Simulation summary

compound; symmetry; case; theory; remark; result
WMn4Ru; F-43m; Ti substitutional on W, 1 in 4; DFT-PBEsol; doubtful: the average over energy may be far from the value at the Fermi level itself, and can even change the other way; near-Fermi-level density of states (DOS, window half-width ≈ 0.4 eV) 1.151 states/eV per atom
Ga2Al4N5P; P3m1; neutral P-on-Al antisite (site 4 of 4), 36-atom cell; DFT-PBEsol; -; near-Fermi-level density of states (DOS, window half-width ≈ 0.4 eV) 0.104 states/eV per atom
RuCo2CuAl4; P4/mmm; Au substitutional on Co (site 1 of 2), 1 in 8; vdW-DF-cx; -; near-Fermi-level density of states (DOS, window half-width ≈ 0.4 eV) 0.371 states/eV per atom
VFe6Ga; P4/mmm; Al substitutional on Ga, 1 in 4; r2SCAN+rVV10; doubtful; "near-Fermi-level density of states (DOS, window half-width ≈ 0.4 eV) 0.601 states/eV per atom; spin polarisation near the Fermi level -27.47 %; net spin magnetization integrated over the cell 51.53 Bohr magnetons; maximum spin magnetic moment on a single atom 2.701 Bohr magnetons"
HfZr2Cu; P4/mmm; Ta substitutional on Hf, 1 in 8; DFT-PBEsol; -; near-Fermi-level density of states (DOS, window half-width ≈ 0.4 eV) 0.891 states/eV per atom
Ba2PdCuP2; P-6m2; neutral vacant Ba site, 24-atom cell; N12; doubtful; near-Fermi-level density of states (DOS, window half-width ≈ 0.4 eV) 0.535 states/eV per atom
HfTiAsP; P-6m2; Si substituting for As (next to 6 Hf), 12.5% Si; TASK; -; near-Fermi-level density of states (DOS, window half-width ≈ 0.4 eV) 0.342 states/eV per atom
HfNbO4; P-421m; N substitutional on O (next to 2 Hf and 1 Nb), 1 in 16; SOGGA; -; near-Fermi-level density of states (DOS, window half-width ≈ 0.4 eV) 0.490 states/eV per atom
Au4InSnSb2; I4/mmm; -; DFT-PBEsol; -; near-Fermi-level density of states (DOS, window half-width ≈ 0.4 eV) 0.468 states/eV per atom
BaVNiP2; I-4m2; -; SOGGA; -; "near-Fermi-level density of states (DOS, window half-width ≈ 0.4 eV) 0.545 states/eV per atom; spin polarisation near the Fermi level 29.45 %; maximum spin magnetic moment on a single atom 0.971 Bohr magnetons"
Y7Rh3; P63mc; -; r2SCAN+SOC; -; near-Fermi-level density of states (DOS, window half-width ≈ 0.4 eV) 1.020 states/eV per atom
PtAu2Zn; I-4m2; Co substitutional on Pt, 1 in 8; DFT-r2SCAN; -; "near-Fermi-level density of states (DOS, window half-width ≈ 0.4 eV) 0.260 states/eV per atom; spin polarisation near the Fermi level -4.45 %; net spin magnetization integrated over the cell 1.98 Bohr magnetons; maximum spin magnetic moment on a single atom 2.035 Bohr magnetons"
Ba5Sr2Ca5; C2/m; K substituting for Sr, 1 in 6; AM05; -; near-Fermi-level density of states (DOS, window half-width ≈ 0.4 eV) 1.220 states/eV per atom
Ti5S4; I4/m; -; vdW-DF-cx; -; near-Fermi-level density of states (DOS, window half-width ≈ 0.4 eV) 0.765 states/eV per atom
Ti6PtAu; Pm-3; -; DFT-PBEsol; -; near-Fermi-level density of states (DOS, window half-width ≈ 0.4 eV) 1.140 states/eV per atom
corundum-type Ti2O3; R-3c; -; optB86b-vdW+U; -; near-Fermi-level density of states (DOS, window half-width ≈ 0.4 eV) 0.401 states/eV per atom
Ti2TaW2N5; P3m1; S substitutional on N (next to 3 Ta and 3 Ti), 1 in 20; DFT-HSE06; -; near-Fermi-level density of states (DOS, window half-width ≈ 0.4 eV) 0.308 states/eV per atom
Hf4TaSe10; P-3m1; neutral F in an interstitial position, 45-atom cell; r2SCAN+D3(BJ); -; near-Fermi-level density of states (DOS, window half-width ≈ 0.4 eV) 0.218 states/eV per atom
Rh2PtSn; P4/mmm; neutral antisite Pt on the Rh sublattice, 32-atom cell; DFT-r2SCAN; -; near-Fermi-level density of states (DOS, window half-width ≈ 0.4 eV) 0.746 states/eV per atom
Cu14AlSn; Amm2; neutral vacant Cu site (site 7 of 7), 48-atom cell; DFT-HSE06; -; near-Fermi-level density of states (DOS, window half-width ≈ 0.4 eV) 0.232 states/eV per atom
SrZn; Pnma; neutral C in an interstitial position, 32-atom cell; DFT-r2SCAN; -; near-Fermi-level density of states (DOS, window half-width ≈ 0.4 eV) 0.747 states/eV per atom
HfTe3Se; Ama2; -; r2SCAN+SOC; -; "near-Fermi-level density of states (DOS, window half-width ≈ 0.4 eV) 0.183 states/eV per atom; mixing energy relative to HfTe4 and HfSe4 in the P4/mcc structure 2.670 meV per atom"
Ta3B4; Immm; Y substitutional on Ta (7-fold site), 1 in 15; DFT-PBEsol; -; near-Fermi-level density of states (DOS, window half-width ≈ 0.4 eV) 0.246 states/eV per atom
Ba6Pt2PdAu; R3; Cu substitutional on Pt (site 1 of 2), 1 in 6; DFT-HSE06; -; near-Fermi-level density of states (DOS, window half-width ≈ 0.4 eV) 0.531 states/eV per atom
Ga2NAs; Pm; neutral antisite As on the N sublattice (site 2 of 3), 24-atom cell; BEEF-vdW; -; near-Fermi-level density of states (DOS, window half-width ≈ 0.4 eV) 0.084 states/eV per atom
Fe6NiPtN2; Fm-3m; -; DFT-r2SCAN; -; "near-Fermi-level density of states (DOS, window half-width ≈ 0.4 eV) 0.723 states/eV per atom; spin polarisation near the Fermi level -76.28 %; Voigt–Reuss–Hill shear modulus 63.36 GPa; E_Hill 172.9 GPa; maximum spin magnetic moment on a single atom 2.799 Bohr magnetons; mixing energy relative to Fe3PtN and Fe3NiN in the Pm-3m structure 4.763 meV per atom"
Pd2SnTe3Se3; Cm; -; SOGGA; -; near-Fermi-level density of states (DOS, window half-width ≈ 0.4 eV) 0.468 states/eV per atom
SnGe11; R3; Sb substitutional on Sn, 1 in 4; PBEsol+D3; -; near-Fermi-level density of states (DOS, window half-width ≈ 0.4 eV) 0.168 states/eV per atom
IrCo6; P-6m2; Pd substitutional on Co (site 4 of 7), 8.33% Pd; DFT-HSE06; -; "near-Fermi-level density of states (DOS, window half-width ≈ 0.4 eV) 0.355 states/eV per atom; spin polarisation near the Fermi level -9.23 %; net spin magnetization integrated over the cell 22.61 Bohr magnetons; maximum spin magnetic moment on a single atom 2.232 Bohr magnetons"
Y4Bi3; I-43d; Sn substitutional on Bi, 1 in 12; DFT-r2SCAN; -; near-Fermi-level density of states (DOS, window half-width ≈ 0.4 eV) 0.923 states/eV per atom
TaSn4S6Se4; P3m1; -; HSE06+D3(BJ); -; near-Fermi-level density of states (DOS, window half-width ≈ 0.4 eV) 0.124 states/eV per atom
Ca2Pt3CuAl4; C222; Ga substitutional on Al (site 1 of 3), 1 in 12; HISS; -; near-Fermi-level density of states (DOS, window half-width ≈ 0.4 eV) 0.344 states/eV per atom